Ag substituting for Ni at the Σ3 (112)[1-10] symmetric tilt grain boundary in CsCl-type NiAl, substituting on the most open Ni site, one solute atom per 0.80 nm² by r2SCAN (remark: not checked against measurements) => energy change on moving the solute from a substitutional site in bulk NiAl to the segregation site -0.30 eV